Calculated properties

[r2SCAN meta-GGA] tetragonal Ti2RhAu3 (space group P4mm, No. 99): electronic DOS in a window of about ±0.4 eV centered on the Fermi energy = 0.627 states/eV per atom
[WC] NbSe (space group P-6m2): electronic DOS in a window of about ±0.4 eV centered on the Fermi energy = 0.688 states/eV per atom
[r2SCAN meta-GGA] orthorhombic Sr2Ca2NiCo3 (space group Pmm2, No. 25), 1:1 superlattice: electronic DOS in a window of about ±0.4 eV centered on the Fermi energy = 0.700 states/eV per atom, spin polarisation in the vicinity of the Fermi level = -40.99 %, largest single-site spin moment (m_max) = 1.574 μ_B
[optB88-vdW] LiMgIr4Sn4 (space group Pmm2), 1 + 1 superlattice: electronic DOS in a window of about ±0.4 eV centered on the Fermi energy = 0.420 states/eV per atom
[r2SCAN meta-GGA] rocksalt vanadium mononitride: electronic DOS in a window of about ±0.4 eV centered on the Fermi energy = 0.846 states/eV per atom
[HSE06 hybrid DFT] rhombohedral Sc4Au2ZnAl (space group R-3m, No. 166): electronic DOS in a window of about ±0.4 eV centered on the Fermi energy = 0.493 states/eV per atom
[r2SCAN meta-GGA] tetragonal NiZnGa (space group P42/mmc, No. 131): electronic DOS in a window of about ±0.4 eV centered on the Fermi energy = 0.357 states/eV per atom
[mBEEF] ThSi2-type YSi2 (space group I41/amd): electronic DOS in a window of about ±0.4 eV centered on the Fermi energy = 0.416 states/eV per atom
[HSE06 hybrid DFT] Mg2YSiGe (space group Cmmm), 1 + 1 superlattice: electronic DOS in a window of about ±0.4 eV centered on the Fermi energy = 0.358 states/eV per atom
[r2SCAN meta-GGA] orthorhombic BaAg2Al (space group Cmcm, No. 63): electronic DOS in a window of about ±0.4 eV centered on the Fermi energy = 0.589 states/eV per atom